Simulation summary

crystal, space group, case, method, maximum host-atom displacement Δr_max [Å]
Fe4La3CaO12, Pm, "neutral point defect V(O) (site 5 of 8), 40 atoms/cell", DFT (r2SCAN), 0.198
Pd7La, Fm-3m, "neutral point defect La(i), 32 atoms/cell", DFT (r2SCAN), 1.147
CsGdS2, R-3m, "neutral Gd interstitial, 28-atom cell", DFT (PBEsol), 0.549
In2BaO4, Fd-3m, "neutral point defect O(i), 28 atoms/cell", DFT (r2SCAN), 0.740